PBE run on MgFeO2 in Pmmm, orthorhombic, +0.5% biaxial strain in the (001) plane finished: average volume per atom = 9.9 A^3/atom
LDA run on ordered Sn0.5Si0.5O2 in Cmmm, orthorhombic finished: average volume per atom = 9.7 A^3/atom
r2SCAN run on Co3Ni2Si10 in C2/m, monoclinic, +2.25% shear strain between [010] and [001] finished: average DOS within approximately ±0.4 eV of the Fermi level = 0.193 states/eV per atom
PET-OMat-S+D3(BJ) (machine-learned potential) run on Au3SbS3 in R3c, rhombohedral finished: elastic stiffness constant C44 = 26.23 GPa, ν_VRH = 0.342, polycrystalline longitudinal elastic wave velocity vl = 2.818 km/s, polycrystalline transverse sound velocity = 1.382 km/s, Debye temperature from elastic constants = 166.5 K
PET-OMat-S (machine-learned potential) run on LaNbC2 in R-3m, rhombohedral (remark: without LO-TO splitting) finished: ω_max(Γ) = 602 cm⁻¹
rev-vdW-DF2 run on Ga2SbBr in P-6m2, hexagonal finished: E_f = -0.21 eV/atom
revPBE+D3(BJ) run on CaH2O2, sheet, +0.75% biaxial strain in its plane finished: total energy per atom referenced to zero strain = 0.351 meV per atom, average in-plane stress (tensile positive) = 0.430 N/m
PET-MAD-S 1.6 (machine-learned potential) run on ordered Sn0.3125Ge0.0625Si0.625 in P2, monoclinic, +1% biaxial strain in the (100) plane finished: total energy per atom referenced to zero strain = 1.655 meV per atom, half-trace of the in-plane stress tensor (compression negative) = 1.050 GPa
PET-OMat-S (machine-learned potential) run on NbVN2 in P-6, hexagonal, -1.5% biaxial strain in the (0001) plane finished: average volume per atom = 9.7 A^3/atom
mBJ run on PbSi5N8 in R-3m, rhombohedral finished: electron effective mass m* = 0.33 m₀
PBE+D3(BJ) run on AlB3N4 in Pmm2, at 4.5 GPa (remark: doubtful) finished: orientationally averaged effective hole mass (harmonic average) = 1.116 m₀
SCAN run on rhodochrosite (MnCO3) in R-3c (remark: not the ground state) finished: maximum site-projected spin moment = 4.583 μB; vs experiment: ordered moment = 5 μB (calcite, for Mn)
RPBE run on HfB12 (hafnium dodecaboride) in Fm-3m, cubic finished: average DOS within approximately ±0.4 eV of the Fermi level = 0.099 states/eV per atom
PET-OMat-S (machine-learned potential) run on ZnO in F-43m finished: Voigt–Reuss–Hill shear modulus = 41.16 GPa, isotropic Young's modulus in the Voigt–Reuss–Hill (VRH) scheme = 111.5 GPa, elastic stiffness constant C11 = 156.7 GPa, elastic stiffness constant C12 = 113.7 GPa, elastic stiffness constant C44 = 63.46 GPa, ν_VRH = 0.355; vs experiment: ZnO (P63mc): Young's modulus = 123.5 GPa (polycrystal, 298 K); ZnO (zincite, P63mc): shear modulus = 46.3 GPa (single crystal, 298 K, constant electric field), Poisson's ratio = 0.357 (polycrystal, 298 K, 99% dense, ultrasonic interferometry)
PBE0@PBE run on rock-salt sodium fluoride finished: theoretical band gap = 9.27 eV; vs experiment: band gap = 11.0 eV
PBE run on ScTi6Nb in P-6m2, hexagonal, +1.5% shear strain between [1-100] and [0001] finished: average DOS within approximately ±0.2 eV of the Fermi level = 1.118 states/eV per atom